First-principles data

[r²SCAN] monoclinic BSc6Te5 in C2/m, monoclinic: average volume per atom = 24.1 A^3/atom
[r²SCAN] Ca2AgCuF8 in P-1: enthalpy of formation = -2.89 eV/atom
[r²SCAN] orthorhombic Au5Zn4 in Immm, orthorhombic: reflectivity (450 nm) = 61 %, reflectivity (550 nm) = 75 %, reflectivity (633 nm) = 82 %, reflectivity (650 nm) = 83 %
[r2SCAN+rVV10] monoclinic Cl6Cs2KLa in P21/c, monoclinic: average volume per atom = 35.8 A^3/atom
[r²SCAN] orthorhombic AlMgNO in Pca21, orthorhombic: average Bader volume per Mg atom = 5.1 Å3, average Bader volume per Al atom = 3.8 Å3, average Bader volume per O atom = 17.1 Å3, average Bader volume per N atom = 18.5 Å3
[HSE] triclinic O12PdSr4Ti3 in P-1, triclinic: bandgap calculated with spin–orbit coupling (SOC) = 2.25 eV
[r2SCAN+U] K3Cu2F7 in I4/mmm: average Bader volume per K atom = 18.5 Å3, average Bader volume per Cu atom = 8.5 Å3, average Bader volume per F atom = 14.1 Å3
[HSE] orthorhombic AsGaSr2Te5 in Cmc21, orthorhombic: theoretical minimum vertical gap between the valence and conduction bands = 1.51 eV, bandgap calculated with spin–orbit coupling (SOC) = 1.10 eV, theoretical minimum vertical band gap in the presence of SOC = 1.32 eV
[r²SCAN] triclinic Cu13Ga2 in P-1, triclinic: unscreened plasma frequency = 7.33 eV, rms band velocity at the Fermi level = 9.33 ×10⁵ m/s, ρ·λ = 8.86 ×10⁻¹⁶ Ω m², min. plasma freq. = 7.03 eV, largest intraband plasma frequency = 7.73 eV, electrical resistivity times electron mean free path (ρ·λ) for transport along the best axis = 7.95 ×10⁻¹⁶ Ω m²
[r²SCAN] orthorhombic Ni5P2Zr in Immm, orthorhombic: average partial charge on zirconium by Bader partitioning = 1.78 e, average partial charge on nickel by Bader partitioning = -0.08 e, average partial charge on phosphorus by Bader partitioning = -0.69 e
[r²SCAN] tetragonal CoNiPdPt in I-4m2, tetragonal: on-site magnetic moment m_Co = 2.25 μB, on-site magnetic moment m_Ni = 0.96 μB, on-site magnetic moment m_Pd = 0.36 μB, on-site magnetic moment m_Pt = 0.46 μB
[r2SCAN+U] monoclinic ClCs2I5Pu in Cm, monoclinic: centre of gravity of the occupied I 5p states with respect to the top of the valence band = -1.10 eV, number of electrons in occupied 3p states per Cl atom = 5.4, centre of gravity of the occupied Cl 3p states with respect to the top of the valence band = -2.39 eV
[r²SCAN] tetragonal In6LaPd in P4/mmm, tetragonal: abs. cross section per particle volume (small sphere in water, 400–700 nm) = 11 μm²/μm³, abs. cross section per particle volume (small sphere in water, 700–1350 nm) = 4.6 μm²/μm³
[r²SCAN] tetragonal NNpOsP in P4/nmm, tetragonal: reflectivity (450 nm) = 36 %, reflectivity (550 nm) = 40 %, reflectivity (633 nm) = 48 %, reflectivity (650 nm) = 49 %
[r²SCAN] NbFe3B2 in Cmmm: ρλ product along the least favorable axis = 18.1 ×10⁻¹⁶ Ω m², spin polarization P of the electric current = 16 %
[r2SCAN shifted to the HSE06 gap] orthorhombic BaC2Ni in Amm2, orthorhombic: refractive index along the a axis at 589 nm = 3.43, refractive index along the b axis at 589 nm = 4.16, nc(589 nm) = 4.69